First-principles data

Ga₂WSbO₈ in Cmmm; r²SCAN (remark: doubtful: two programs disagree under PBEsol); lattice constant a: 6.424 Å; unit-cell parameter b: 6.550 Å; cell length c: 6.180 Å
TaScN₂O in Ima2; PBEsol; conduction-band effective mass: 0.45 m_e
intermetallic Mg₄La₂NiAu in Amm2, neutral magnesium monovacancy (V_Mg) (next to 1 Au, 5 La, 4 Mg and 2 Ni), relative to the pure elements, supercell of 32 atoms; vdW-DF3-opt1 (remark: doubtful: it includes the strain energy of another functional's geometry); defect formation enthalpy ΔHf: 1.68 eV
Ge₅Si in P6̄m2, gallium substitutional on silicon (Ga_Si), substitution level 1/8; r²SCAN; lattice constant a: 3.968 Å; cell length c: 19.66 Å; average distance from the dopant site to its 4 nearest neighbors: 2.427 Å; atomic volume change ΔΩ/Ω0: 0.254 %
intermetallic ScZr₃In₃ in P6₃/m; MS-PBEl (remark: doubtful: it includes the strain energy of another functional's geometry); heat of formation: -0.32 eV/atom
TaIr2 in Pnma; r²SCAN; average DOS within approximately ±0.4 eV of the Fermi level: 0.503 states/eV per atom
ScZr₂P (scandium zirconium phosphide) in Cmcm; PBEsol; atomic volume: 19.3 Å³/atom
In3Al3P5Sb in Cm, neutral P vacancy (site 1 of 5), 36-atom cell; HISS (remark: doubtful); calculated largest gap near EF: 0.566 eV; total spin magnetic moment of the cell: 1 Bohr magnetons
ZrPdAs (zirconium palladium arsenide) in P31m, neutral arsenic antisite on the palladium site (As_Pd), relative to the pure elements, supercell of 27 atoms; HSE06 (remark: doubtful: it includes the strain energy of another functional's geometry); defect formation enthalpy ΔHf: 1.62 eV
Sc₆Sb₂P in P6̄2m; HSE06; heat of formation: -0.99 eV/atom
BeP₂ (beryllium phosphide) in C2/c; mBJ; calculated largest gap near EF: 1.625 eV; calculated E_LUMO − E_HOMO: 1.625 eV
LaBi3Fe4O12 in Pm, neutral Bi vacancy (site 2 of 3), 40-atom cell; r2SCAN+rVV10; calculated E_LUMO − E_HOMO: 0.000 eV